Calculations on La6Ge2Sb3Te [C2/m] with r²SCAN+rVV10 (remark: metallic, and in good metals electrons carry most of the heat) yield a B/G ratio of 2.03, a P-wave velocity VP of 3.94 km/s, a vt of 2.15 km/s, an average acoustic velocity of 2.40 km/s, a T_Debye of 222 K and a minimum lattice thermal conductivity of 0.44 W/mK.
Calculations on V3Mn2Fe [P4/mmm] with r2SCAN (remark: metallic, and in good metals electrons carry most of the heat) yield a B/G ratio of 1.15, a P-wave velocity VP of 5.75 km/s, a vt of 3.65 km/s, an average acoustic velocity of 4.01 km/s, a T_Debye of 505 K and a minimum lattice thermal conductivity of 1.3 W/mK.
Calculations on SrCoSeO6 [C2] with r²SCAN+U yield a B/G ratio of 2.04, a P-wave velocity VP of 6.41 km/s, a vt of 3.49 km/s, an average acoustic velocity of 3.89 km/s, a T_Debye of 502 K and a minimum lattice thermal conductivity of 1.4 W/mK.
Calculations on MgNiRhAl [F-43m] with r2SCAN (remark: metallic, and in good metals electrons carry most of the heat) yield a B/G ratio of 2.53, a P-wave velocity VP of 5.93 km/s, a vt of 3.01 km/s, an average acoustic velocity of 3.38 km/s, a T_Debye of 426 K and a minimum lattice thermal conductivity of 1.2 W/mK.
Calculations on C10H5IO3 [P-1] with r²SCAN+rVV10 yield a B/G ratio of 2.54, a P-wave velocity VP of 3.16 km/s, a vt of 1.61 km/s, an average acoustic velocity of 1.80 km/s, a T_Debye of 239 K and a minimum lattice thermal conductivity of 0.71 W/mK.
With r²SCAN+U, we obtain for hexagonal cerium(III) phosphate a B/G ratio of 2.08, a P-wave velocity VP of 6.36 km/s, a vt of 3.45 km/s, an average acoustic velocity of 3.85 km/s, a T_Debye of 455 K and a minimum lattice thermal conductivity of 1.2 W/mK.
Calculations on LaYRu2Zn [Imm2] with r2SCAN (remark: metallic, and in good metals electrons carry most of the heat) yield a B/G ratio of 3.46, a P-wave velocity VP of 4.18 km/s, a vt of 1.91 km/s, an average acoustic velocity of 2.15 km/s, a T_Debye of 233 K and a minimum lattice thermal conductivity of 0.59 W/mK.
Calculations on Ba3SrMg [C2/m] with r2SCAN (remark: metallic, and in good metals electrons carry most of the heat) yield a B/G ratio of 1.71, a P-wave velocity VP of 2.41 km/s, a vt of 1.38 km/s, an average acoustic velocity of 1.54 km/s, a T_Debye of 121 K and a minimum lattice thermal conductivity of 0.20 W/mK.
Calculations on Au2NbVS4 [P-6m2] with r2SCAN yield a B/G ratio of 2.01, a P-wave velocity VP of 4.62 km/s, a vt of 2.53 km/s, an average acoustic velocity of 2.82 km/s, a T_Debye of 319 K and a minimum lattice thermal conductivity of 0.78 W/mK.
Calculations on BaSnS3 [Pnma] with r²SCAN+rVV10 yield a B/G ratio of 1.87, a P-wave velocity VP of 4.47 km/s, a vt of 2.50 km/s, an average acoustic velocity of 2.78 km/s, a T_Debye of 285 K and a minimum lattice thermal conductivity of 0.63 W/mK.
Calculations on Ag4SeF3 [I4/mmm] with r2SCAN (remark: metallic, and in good metals electrons carry most of the heat) yield a B/G ratio of 10.6, a P-wave velocity VP of 3.51 km/s, a vt of 1.01 km/s, an average acoustic velocity of 1.16 km/s, a T_Debye of 136 K and a minimum lattice thermal conductivity of 0.48 W/mK.
Calculations on Zr2NiGeSi [C2/m] with r2SCAN (remark: metallic, and in good metals electrons carry most of the heat) yield a B/G ratio of 1.79, a P-wave velocity VP of 6.30 km/s, a vt of 3.57 km/s, an average acoustic velocity of 3.97 km/s, a T_Debye of 465 K and a minimum lattice thermal conductivity of 1.2 W/mK.
Calculations on antiperovskite FeCo3N with r2SCAN (remark: metallic, and in good metals electrons carry most of the heat) yield a B/G ratio of 2.07, a P-wave velocity VP of 6.96 km/s, a vt of 3.77 km/s, an average acoustic velocity of 4.21 km/s, a T_Debye of 577 K and a minimum lattice thermal conductivity of 1.7 W/mK.
Calculations on Y5CS5 [C2/m] with r2SCAN (remark: metallic, and in good metals electrons carry most of the heat) yield a B/G ratio of 1.52, a P-wave velocity VP of 6.17 km/s, a vt of 3.66 km/s, an average acoustic velocity of 4.05 km/s, a T_Debye of 429 K and a minimum lattice thermal conductivity of 0.95 W/mK.
With r2SCAN, we obtain for TiCuSi [P-62m] (remark: metallic, and in good metals electrons carry most of the heat) a B/G ratio of 1.52, a P-wave velocity VP of 7.09 km/s, a vt of 4.20 km/s, an average acoustic velocity of 4.65 km/s, a T_Debye of 579 K and a minimum lattice thermal conductivity of 1.5 W/mK.
Calculations on Ca2SnSe3 [Immm] with r²SCAN+rVV10 yield a B/G ratio of 1.68, a P-wave velocity VP of 4.61 km/s, a vt of 2.65 km/s, an average acoustic velocity of 2.95 km/s, a T_Debye of 295 K and a minimum lattice thermal conductivity of 0.62 W/mK.
Calculations on Hf5In3 [P4/mmm] with r2SCAN (remark: metallic, and in good metals electrons carry most of the heat) yield a B/G ratio of 2.10, a P-wave velocity VP of 3.75 km/s, a vt of 2.03 km/s, an average acoustic velocity of 2.26 km/s, a T_Debye of 241 K and a minimum lattice thermal conductivity of 0.56 W/mK.
With r2SCAN, we obtain for Sc2Ga3Al3 [Pmmm] (remark: metallic, and in good metals electrons carry most of the heat) a B/G ratio of 1.35, a P-wave velocity VP of 6.16 km/s, a vt of 3.76 km/s, an average acoustic velocity of 4.16 km/s, a T_Debye of 483 K and a minimum lattice thermal conductivity of 1.2 W/mK.
Calculations on HgGaCl4 [P-1] with r²SCAN+rVV10 yield a B/G ratio of 1.80, a P-wave velocity VP of 2.29 km/s, a vt of 1.29 km/s, an average acoustic velocity of 1.44 km/s, a T_Debye of 144 K and a minimum lattice thermal conductivity of 0.30 W/mK.
Calculations on Hf3Ni3Bi4 [I-43d] with r2SCAN yield a B/G ratio of 2.08, a P-wave velocity VP of 3.87 km/s, a vt of 2.10 km/s, an average acoustic velocity of 2.34 km/s, a T_Debye of 257 K and a minimum lattice thermal conductivity of 0.61 W/mK.
With r2SCAN, we obtain for Ruddlesden-Popper barium orthoplumbate a B/G ratio of 2.05, a P-wave velocity VP of 4.69 km/s, a vt of 2.55 km/s, an average acoustic velocity of 2.85 km/s, a T_Debye of 325 K and a minimum lattice thermal conductivity of 0.80 W/mK.
Calculations on Zr5Al3N [P6_3/mcm] with r2SCAN (remark: metallic, and in good metals electrons carry most of the heat) yield a B/G ratio of 1.57, a P-wave velocity VP of 6.34 km/s, a vt of 3.72 km/s, an average acoustic velocity of 4.12 km/s, a T_Debye of 465 K and a minimum lattice thermal conductivity of 1.1 W/mK.
Calculations on C15H13BrN2 [P-1] with r²SCAN+rVV10 yield a B/G ratio of 2.53, a P-wave velocity VP of 3.15 km/s, a vt of 1.60 km/s, an average acoustic velocity of 1.80 km/s, a T_Debye of 251 K and a minimum lattice thermal conductivity of 0.78 W/mK.
With r2SCAN, we obtain for SrCu7O12 [Im-3] (remark: metallic, and in good metals electrons carry most of the heat) a B/G ratio of 2.48, a P-wave velocity VP of 6.87 km/s, a vt of 3.52 km/s, an average acoustic velocity of 3.94 km/s, a T_Debye of 553 K and a minimum lattice thermal conductivity of 1.7 W/mK.